Calculated properties

tantalum in place of an nickel atom in amorphous Ni₅₅W₄₅, site-averaged
functional: RPBE on r2SCAN geometries
remark: not checked against measurements; a learned potential made the glass; only 2 sites gave a value; sites were chosen for an easy hop of the host's atom
dopant–vacancy pair binding energy, adjacent Ni vacancy, positive if attractive: 0.16 eV